Computed values

Q: What does DFT-r2SCAN give for an O atom (bonded to 2 In, 1 Ga and 1 Zn; 3.35 Å from the defect) at an O vacancy (charge +2; the missing O was bonded to 1 In, 1 Ga and 1 Zn; nearest metals Ga at 2.3 Å, In at 2.5 Å, Zn at 2.7 Å, Ga at 2.7 Å and Ga at 3.2 Å) in amorphous InGaZnO4 (remark: such values missed their lab check; a learned potential made the glass)?
A: The quadrupole coupling C_Q of ¹⁷O is 2.20 MHz and the field-gradient asymmetry η is 0.89.